{"formula": "wurtzite AlN", "sg": "P63mc", "case": "Au on Al's site, charge +2, spin 1, about C3v symmetry", "xc": "HSE06 hybrid DFT", "sum of Al atomic spin populations [electrons]": 0.04, "sum of Au atomic spin populations [electrons]": 0.41, "sum of N atomic spin populations [electrons]": 1.55}
{"formula": "α-Al2O3", "sg": "R-3c", "case": "interstitial Rh, charge +2, spin 1/2, about Ci symmetry", "xc": "PBEsol on HSE06 geometries", "sum of Al atomic spin populations [electrons]": 0.00, "sum of O atomic spin populations [electrons]": 0.34, "sum of Rh atomic spin populations [electrons]": 0.66}
{"formula": "quartz (SiO2)", "sg": "P3_221", "case": "complex formed by an aluminum atom occupying a silicon lattice site and potassium in an interstitial position, charge +1, spin 1/2, about C1 symmetry", "xc": "DD-PBE0 on HSE06 geometries", "remark": "HSE06, which gave the structure, may spread the hole too far", "sum of Al atomic spin populations [electrons]": -0.01, "sum of K atomic spin populations [electrons]": 0.00, "sum of O atomic spin populations [electrons]": 1.02, "sum of Si atomic spin populations [electrons]": -0.01}
{"formula": "rutile GeO2", "sg": "P42/mnm", "case": "Al on Ge's site next to Ga on Ge's site, charge -1, spin 1/2, about Cs symmetry", "xc": "HSE06 hybrid DFT", "sum of Al atomic spin populations [electrons]": -0.01, "sum of Ga atomic spin populations [electrons]": -0.01, "sum of Ge atomic spin populations [electrons]": -0.01, "sum of O atomic spin populations [electrons]": 1.03}
{"formula": "monoclinic HfO2", "case": "complex formed by an aluminum atom occupying a hafnium lattice site and a lanthanum atom occupying a hafnium lattice site, charge -1, spin 1/2, about C1 symmetry", "xc": "r2SCAN on HSE06 geometries", "remark": "this charge is never the stable one", "sum of Al atomic spin populations [electrons]": 0.00, "sum of Hf atomic spin populations [electrons]": -0.02, "sum of La atomic spin populations [electrons]": 0.01, "sum of O atomic spin populations [electrons]": 1.01}
{"formula": "ordered Hf0.5Zr0.5O2", "sg": "Pc", "case": "complex formed by an aluminum atom occupying a zirconium lattice site and a lanthanum atom occupying a zirconium lattice site, polar orthorhombic phase, Hf and Zr in alternate (001) planes, charge -1, spin 1/2, about C1 symmetry", "xc": "DD-PBE0 on HSE06 geometries", "remark": "this charge is never the stable one", "sum of Al atomic spin populations [electrons]": -0.01, "sum of Hf atomic spin populations [electrons]": -0.01, "sum of La atomic spin populations [electrons]": 0.02, "sum of O atomic spin populations [electrons]": 1.00, "sum of Zr atomic spin populations [electrons]": -0.01}
{"formula": "sinoite (Si2N2O)", "case": "complex formed by an aluminum atom occupying a silicon lattice site and a boron atom occupying a silicon lattice site, charge +1, spin 3/2, about C1 symmetry", "xc": "DD-PBE0 on HSE06 geometries", "sum of Al atomic spin populations [electrons]": 0.00, "sum of B atomic spin populations [electrons]": -0.02, "sum of N atomic spin populations [electrons]": 2.83, "sum of O atomic spin populations [electrons]": 0.20, "sum of Si atomic spin populations [electrons]": -0.01}
{"formula": "3C-SiC", "sg": "F-43m", "case": "complex formed by an aluminum atom occupying a silicon lattice site and a carbon monovacancy, 3C polytype, charge 0, spin 1/2, about Cs symmetry", "xc": "HSE06 hybrid DFT", "sum of Al atomic spin populations [electrons]": 0.03, "sum of C atomic spin populations [electrons]": 0.28, "sum of Si atomic spin populations [electrons]": 0.69}
{"formula": "tetragonal rutile SnO2", "case": "complex formed by an aluminum atom occupying a tin lattice site and a zinc atom occupying a tin lattice site, charge -2, spin 1/2, about Cs symmetry", "xc": "DD-PBE0 on HSE06 geometries", "sum of Al atomic spin populations [electrons]": -0.01, "sum of O atomic spin populations [electrons]": 1.02, "sum of Sn atomic spin populations [electrons]": -0.01, "sum of Zn atomic spin populations [electrons]": 0.00}
{"formula": "wurtzite GaN", "sg": "P63mc", "case": "Al on Ga's site next to Be on Ga's site, charge 0, spin 1/2, about Cs symmetry", "xc": "PBEsol on HSE06 geometries", "sum of Al atomic spin populations [electrons]": 0.00, "sum of Be atomic spin populations [electrons]": 0.00, "sum of Ga atomic spin populations [electrons]": 0.01, "sum of N atomic spin populations [electrons]": 0.99}
{"formula": "monoclinic ZrO2", "sg": "P21/c", "case": "Al on Zr's site next to Al on Zr's site, charge -1, spin 1/2, about C1 symmetry", "xc": "r2SCAN on HSE06 geometries", "remark": "this charge is never the stable one", "sum of Al atomic spin populations [electrons]": -0.01, "sum of O atomic spin populations [electrons]": 1.02, "sum of Zr atomic spin populations [electrons]": -0.01}
{"formula": "rutile TiO2", "case": "complex formed by an aluminum atom occupying a titanium lattice site and a magnesium atom occupying a titanium lattice site, charge 0, spin 1/2, about C1 symmetry", "xc": "r2SCAN on HSE06 geometries", "remark": "a lower, rearranged state exists", "sum of Al atomic spin populations [electrons]": -0.01, "sum of Mg atomic spin populations [electrons]": 0.01, "sum of O atomic spin populations [electrons]": 1.02, "sum of Ti atomic spin populations [electrons]": -0.03}